Task: estimate the PBEsol on HSE06 geometries result for the Fe–B complex (FeGa–BGa) in gallium nitride (GaN) (charge 0, spin 5/2, about C1 symmetry, nucleus: Ga with 4 N at 1.95 to 1.96 Å, 3.21 Å from the atom with the most spin) (remark: the isotropic part lacks core polarization).
Answer: ⁶⁹Ga isotropic hyperfine coupling 9.57 MHz and anisotropic part (A∥ − a_iso)/2 of the ⁶⁹Ga hyperfine interaction 1.20 MHz

Q: What does DFT-HSE06 give for the Ga–As complex (GaAs–AsGa) in gallium arsenide (GaAs) (charge +1, spin 1/2, about Cs symmetry, nucleus: Ga with 4 As at 2.45 to 2.47 Å, 6.17 Å from the atom with the most spin, mean of 2 alike) (remark: probably depends on the cell's size; sensitive to the k-mesh; the isotropic part lacks core polarization)?
A: The ⁶⁹Ga isotropic hyperfine coupling is 13.9 MHz and the anisotropic part (A∥ − a_iso)/2 of the ⁶⁹Ga hyperfine interaction is 6.67 MHz.

Task: estimate the DD-PBE0 on HSE06 geometries result for the vacancy–In complex (VO–InGa) in beta-gallium oxide (space group C2/m) (charge +1, spin 1/2, on the Ga site with 4 O at a mean 1.84 Å and the O site with 3 Ga at a mean 1.91 Å, about Cs symmetry, nucleus: Ga with 4 O at 1.82 to 1.92 Å, 5.6 Å from the atom with the most spin) (remark: this charge is never the stable one; the isotropic part lacks core polarization).
Answer: ⁶⁹Ga isotropic hyperfine coupling 26.3 MHz and anisotropic part (A∥ − a_iso)/2 of the ⁶⁹Ga hyperfine interaction 0.90 MHz